Computed values

o-HfO2 (Pca21, No. 29), Zr-C pair (Zr_Hf–C_O), charge -1, spin 1/2, on the O site with 4 Hf at a mean 2.18 Å, about C1 symmetry, nucleus: Zr with 6 O at 2.05 to 2.29 Å and 1 C at 2.19 Å, part of the defect, 2.19 Å from the atom with the most spin / DD-PBE0 on HSE06 geometries (remark: this charge is never the stable one; the electron may be partly the host's own) / ⁹¹Zr nuclear quadrupole coupling constant (NQCC): -19.6 MHz / ∫(ρ↑ − ρ↓) dV over the atom's Voronoi cell: 0.069 electrons
the reaction H2* → 2 H* on Al-terminated Al3Ta(110) precovered with 10.0 C per nm², 1.4 nm² cell / optB88-vdW//rev-vdW-DF2 (remark: the same calculation in rev-vdW-DF2 missed its lab check on clean surfaces' barriers; the surface itself rearranges; the layer rearranges into a lower form than its reference; counts from the reactant's rearranged layer; may include a further rebuilding of the surface; a lower path may have been missed) / activation energy from the adsorbed reactant: 0.42 eV
hexagonal La2O3 (P-3m1, No. 164), Fe-on-La substitution (Fe_La), charge +3, spin 2, about C1 symmetry / DFT-HSE06 (remark: this charge is never the stable one; a lower, rearranged state exists) / total spin population on the Fe atoms: 2.61 electrons / total spin population on the La atoms: 0.03 electrons / total spin population on the O atoms: 1.36 electrons
oxygen interstitial close to the amorphous HfO2/amorphous InGaZnO4 interface, 1.1 Å into the amorphous HfO2 from interface 2, bonded to 1 Hf + 1 O + 1 Zn at charge +2, bonded to 3 Hf at charge -2 / DFT-HSE06 (remark: one site in one model; a metastable level; this method missed its lab check) / (-1/-2) charge transition level above the VBM of amorphous InGaZnO4: 1.86 eV / EC − Et (-1/-2, a-InGaZnO4): 0.76 eV / (-1/-2) charge transition level above the VBM of amorphous HfO2: 1.37 eV / EC − Et (-1/-2, a-HfO2): 4.19 eV
monoclinic (P21/c) ZrO2 with N on 3.12% of the anion sites and H on 3.12% of the anion sites, stress-free, Zr32O60N2H2 cell / DFT (LDA) (remark: not checked against measurements) / energy relative to the polar orthorhombic Pca2_1 phase: -50.6 meV per formula unit
amorphous In-Zn oxide (In:Zn = 1:2), O atom (bonded to 2 In and 2 Zn; to 1 In and 3 Zn without the defect; 2.46 Å from the defect) at an O vacancy holding one H (charge +1; as H on metal; the missing O was bonded to 1 In and 3 Zn; nearest metals Zn at 1.9 Å, Zn at 1.9 Å, In at 2.4 Å, Zn at 2.8 Å and In at 3.0 Å) / DFT-r2SCAN (remark: not checked against measurements; a learned potential made the glass; includes a lasting rearrangement of the glass; without the cell's charged background, about 0.2 eV higher per unit of positive charge; with the core hole its sign may differ) / initial-state chemical shift of the O 1s binding energy from its mean in the defect-free film: 0.20 eV / initial-state O 1s core-level binding energy shift relative to the same atom in the defect-free structure: 0.23 eV
ordered Hf0.5Zr0.5O2 (P-1, No. 2), Be-on-Hf substitution (Be_Hf), an ordered alloy / DFT-r2SCAN (remark: this charge state isn't settled) / net atomic charge of Be from Bader analysis, defect charge state +2: 1.77 e / net atomic charge of Be from Bader analysis, defect charge state +1: 1.77 e / net atomic charge of Be from Bader analysis, defect charge state -2: 1.76 e
luzonite-type Ga0.75Al0.25As, Re-on-Al substitution (Re_Al), an ordered alloy, in the growth that favours it most, with chemical potentials relative to the elements of 0 eV for Re and -1.09 eV for Al / r2SCAN with HSE06 band edges (remark: the defect may not keep this charge in a larger cell; not checked against measurements) / formation energy at the VBM for charge state +3: 2.69 eV / formation energy at the VBM for charge state -2: 5.98 eV
gaseous PdMe, name: methylpalladium / G0W0@ωB97X-D3(BJ)//ωB97X-D3(BJ) (remark: not checked against measurements) / ionization energy of occupied level 7, counted from the highest, degenerate levels grouped: 13.7 eV / ionization energy of occupied level 8, counted from the highest, degenerate levels grouped: 21.4 eV
amorphous gallium-zinc oxide (1:1 Ga:Zn), Ga atom (bonded to 4 O at 1.82 to 1.87 Å), defect-free, quenched sample 3 / HSE06 on r2SCAN geometries (remark: such values missed their lab check; a learned potential made the glass; the sign means little, as η is near 1) / C_Q(⁷¹Ga): 12.6 MHz
Ge(111):H (1 H per top Ge), etch step (*Ge)3GeH + Br2(g) → (*Ge)2GeHBr + *GeBr (Br2 breaking the Ge-Ge back bond), 1.25 nm² cell / r2SCAN+rVV10 (remark: its k-points omit Γ, so the gap may be too wide) / theoretical band gap of the thin slab before the reaction step, including surface states: 1.49 eV
Ge-N bond breaking at the oxidized surface of germanium nitride (modeled by the cluster GeF3-NHGe(OH)3) by an aqueous F⁻ etchant, 3 further explicit waters, etchant at 1 mol/L, associative path / LC-ωPBE-D3(BJ)/SMD//B3LYP-D4 (remark: this method missed its lab check) / activation free energy from the separated reactants to the first transition state (Ge–F bond formation) at 25 °C: 22.2 kJ mol⁻¹ / Gibbs free energy of the first intermediate (adduct) relative to the separated reactants at 25 °C: -40.5 kJ mol⁻¹ / free energy of the second transition state (formation of the Ge–O bond) relative to the isolated reactants at 25 °C: -24.2 kJ mol⁻¹ / free energy of intermediate 2 (an adduct) with respect to the isolated reactants at 25 °C: -36.5 kJ mol⁻¹ / free energy of the third transition state (3 hydrogen transfers) relative to the isolated reactants at 25 °C: -18.4 kJ mol⁻¹ / Gibbs free energy of the third intermediate (adduct) relative to the separated reactants at 25 °C: -86.7 kJ mol⁻¹
hydrogen-terminated silicon (100)-(2×1) with one hydrogen atom at each end of every dimer, band of the rock of BH2 bonded to B (mixed with the wag of H bonded to two B; one mode per cell) at the reacting site after the step Si-H* + B2H6 → Si-B2H5* + H2, 1.2 nm² cell / DFT-PBEsol (remark: not checked against measurements; the product may have lower forms) / per-cell infrared absorption intensity for light polarized normal to the surface: 0.3 km/mol
the reaction Mo((CH3)3CN)2Cl2* → Mo(CH3C(CH2)(CH3)N)((CH3)3CN)Cl2* + H* on Mo(110) precovered with 9.1 CO per nm², 1.75 nm² cell / harmonic transition-state theory on r2SCAN+rVV10//rev-vdW-DF2 (remark: the same calculation in rev-vdW-DF2 missed its lab check on clean surfaces' barriers; the surface itself rearranges; the layer rearranges into a higher form than its reference, and a lower one may exist; any barrier to entering the layer is left out; may be too fast, as any rise to the separated fragments isn't counted) / log10 of the probability of reaction per impinging gas molecule at 300 °C, provided the layer does not block it: 0.0
F diffusion along the Σ11 (113)[1-10] symmetric tilt grain boundary in fcc Ir / DFT-r2SCAN (remark: this method missed its lab check) / E(substitutional F) − E(most stable F state there): 0.00 eV / energy of the F_Ir–V_Ir pair relative to the most stable F state there: 0.60 eV / interstitial F energy relative to the most stable F site there: 2.24 eV
In-Ga-Zn oxide (amorphous, 4:1:1 metal atomic ratio), O atom (bonded to 4 In; 3.07 Å from the defect) at an O vacancy with one H 4.0 Å away (charge -1; as H on metal; the missing O was bonded to 4 In; the metals nearest to the vacant site are In at 1.7 Å, In at 1.9 Å, In at 2.0 Å, Zn at 3.7 Å and Ga at 3.8 Å) / LAK on r2SCAN geometries (remark: such values missed their lab check; a learned potential made the glass; metals trap two of the electrons, and in HSE06 such forms are almost never as stable as charge +1) / ¹⁷O C_Q: 2.45 MHz